First-principles data

formula  case  method  greatest force pulling the Cl back [eV/Å]  rise of the Cl at the greatest force [Å]  angle of its flight from the normal (as the Cl comes clear) [degrees]  kinetic energy of its lateral motion (as the Cl comes clear) [eV]  kinetic energy of the slab (as the Cl comes clear) [eV]  largest displacement in the slab (as the Cl comes clear) [Å]
clean Si(100)-p(2×2) (buckled dimers) + 5.1 HCl/nm²  recoil ejection of Cl from the surface, outward normal impulse on an outermost chlorine atom bound to 1 surface silicon atom, recoil energy 5.14 eV, one trajectory in a 1.18 nm² simulation cell at 0 K  r²SCAN molecular dynamics  2.75  0.60  10  0.02  0.30  1.72